First-principles data

The band of the symmetric C-H stretch of CH3 bonded to Ge (one mode per cell) at the reacting site after the step SiH3CH3(g) → SiH3* + CH3* (at the two atoms of one dimer (bare Ge and bare Ge)) on otherwise H-terminated Si(001)-2×1 (2.4 nm² per periodic cell) was studied in rev-vdW-DF2 (remark: not checked against measurements; the product may have lower forms), where its infrared intensity (per cell, field normal to the surface) equals 2.5 km/mol. an O2 molecule at an interstitial site in amorphous InGaZnO with an In:Ga:Zn ratio of 1:4:1 (void-edge site that at charge 0 holds end-on triplet O2, distal O not bonded to a metal, proximal O 2.62 Å from In, EF at the conduction band bottom, measured against gas-phase O2) was studied in r²SCAN (remark: a learned potential made the glass; not checked against measurements, and a related check on crystals missed; without dispersion; one site in one model), where its formation energy (charge -1) equals 0.18 eV and its formation energy (charge -2) equals -0.47 eV. The band of the C-C stretch of CH bonded to two C and Hf (mixed with the bend of CH bonded to two C and Hf; the highest in wavenumber of 3 such; 2 modes per cell) at the reacting site after the step O-H* + Hf(MeCp)2Me(OMe) → O-Hf(MeCp)2(OMe)* + CH4 on α-cristobalite SiO2(101) surface with 4.9 single silanol groups per nm² (1.6 nm² per periodic cell) was studied in rev-vdW-DF2 (remark: such values missed their lab check in r2SCAN+rVV10; the product may have lower forms), where its harmonic wavenumber (intensity-weighted mean) equals 1489 cm-1. A Ga atom (bonded to 4 O at 1.78 to 1.94 Å) in a-InGaZnO4 obtained at a quenching rate of 270 K ps⁻¹ (melt-quench model no. 3, without defects) was studied in LAK on r2SCAN geometries (remark: such values missed their lab check; a learned potential made the glass), where its quadrupole coupling C_Q of ⁷¹Ga equals -25.0 MHz. Within r2SCAN on r2SCAN+rVV10 geometries, a surface Si atom (bonded to 4 N; 3.6 Å below the adsorbate-free surface's top heavy atom) beside intact adsorbed ZrCp(NMe2)3 on amorphous Si3N4 with 4.3 NH2 and 4.3 NH per nm² (coverage 0.86 per nm²) (remark: one small patch, and a learned potential made the glass; the surface is metastable, as it has a lower form; partly dissociated, with a bond stretched by over 18%; a bond of the surface opens) is found to have a Bader charge of Si (ground state) of 3.06 e and a Bader charge of Si (with the core hole, counting its charge) of 2.98 e. the gas-phase dissociative electron attachment e⁻ + NiCp → Ni⁻ + Cp was studied in r2SCAN-D4//ωB97X-D3(BJ) (remark: not checked against measurements), where its thermochemical threshold energy at 0 K equals 1.78 eV. Within LDA, rutile TiO2 with 1 Ba for Ti and 1 O vacancy in 8 formula units (lowest arrangement found, stress-free, space group Cm, the ideal rutile cell's axes a ≤ b) (remark: not checked against measurements; the rutile cell is partly reconstructed; undoped rutile TiO2 comes out much too soft; includes local shifts around the defects) is found to have a mean polar displacement of Ti along a of 0.009 Å, a mean polar displacement of Ti along b of 0.009 Å, a mean polar displacement of Ti along c of 0.014 Å and an ionic polarization from formal charges of 6.4 μC/cm². Within PBE0-D3(BJ)//ωB97X-D3(BJ), the gas-phase dissociative ionization e⁻ + AgI → Ag + I⁺ + 2 e⁻ (remark: not checked against measurements; includes a large, rough spin-orbit shift) is found to have a thermochemical threshold energy at 0 K of 12.75 eV.